Computed values

According to LAK on r2SCAN geometries, an O atom (bonded to 1 In, 1 Ga and 1 Zn; 3.03 Å from the defect) at an O vacancy (charge 0; the missing O was bonded to 1 Ga and 2 Zn; nearest metals Zn at 1.4 Å, Zn at 1.6 Å, Ga at 1.6 Å, Zn at 3.5 Å and Ga at 3.6 Å) in underdense amorphous InGaZnO4 of density 5.24 g/cm³ (remark: such values missed their lab check; a learned potential made the glass) has an oxygen-17 quadrupolar coupling C_Q of 4.82 MHz.